DFT results

BaS5Sn2 (space group Pccn) (at a temperature of 600 K) was studied in r²SCAN+rVV10, where its phonon frequency at 50% of cumulative κ_lat (grain size 100 nm) equals 38 1/cm and its phonon frequency at 90% of cumulative κ_lat (grain size 100 nm) equals 141 1/cm.